GGA-PBE predicts that Mg3ZrSn2O9 in P-3m1 (remark: without LO-TO splitting) has a highest optical phonon frequency at Γ of 889 cm⁻¹. HSE03 gives a nanosheet of VMoO5 (+2% uniaxial strain in its plane, at right angles to a shortest lattice vector) (remark: doubtful) a magnetic moment per atom of 0.14 μ_B/atom. PET-OMAD-S (machine-learned potential) gives Pt2GaSb in Pmn2_1, No. 31 (+2.4% biaxial strain in the (001) plane) an atomic volume of 18.0 Å^3/atom. rev-vdW-DF2 predicts that Ge2Au2Te5 in P-3m1, No. 164 (-0.8% uniaxial strain along [1-100]) has a ⟨ε⊥⟩ of 0.292 %.